Simulation summary

(111)-oriented inverse perovskite Ba₃OPb surface, terminated by Ba₃Pb over O | r²SCAN+rVV10 | work function φ 2.75 eV
(100)-oriented cubic HfN₄Ti₃ surface (Pm3̄m), terminated by HfTiN₂ over Ti₂N₂ | r2SCAN | work function φ 2.30 eV